A Bi substitutional on S (site 1 of 3) in ordered WSe1.25S0.75 in Cm (1 of 6 replaced) was studied in PBE+D3(BJ) (remark: doubtful: the moment doesn't fit the electron count, so bands are partly filled on this k-mesh), where its total magnetic moment per cell equals 0.748 Bohr magnetons and its maximum spin magnetic moment on a single atom equals 0.086 Bohr magnetons.

Within GGA-PBEsol, a neutral missing C atom in calcite (calcium carbonate) (simulation box of 40 atoms) is found to have a total magnetic moment per cell of 4 Bohr magnetons and a maximum spin magnetic moment on a single atom of 1.020 Bohr magnetons.